crystal, space group, functional, density of states within about 0.4 eV of the Fermi level [states/eV per atom], shear modulus (Hill average) [GPa], Young's modulus (Hill average) [GPa], elastic constant C11 [GPa], elastic constant C12 [GPa], elastic constant C13 [GPa]
Zr5Ge3N, P63/mcm, HSE06, 0.350, 106.7, 260.8, 320.8, 93.82, 73.11